With r2SCAN, we obtain for NiAs-type TiSe a cell length a of 3.427 angstrom, a c-axis lattice parameter of 6.747 angstrom, a calculated density of 6.140 g/cm^3, a mean NN distance of 2.600 angstrom and a mean interatomic distance between selenium and its 6 nearest neighbouring atoms of 2.600 angstrom. In the lab, it shows a = 3.56, c = 6.22 Å (NiAs type (B8)). With r2SCAN, we obtain for cubic Rh3Sn (Pm-3m) a cell length a of 3.929 angstrom, a calculated density of 11.71 g/cm^3, a mean NN distance of 2.778 angstrom and a mean interatomic distance between rhodium and its 12 nearest neighbouring atoms of 2.778 angstrom.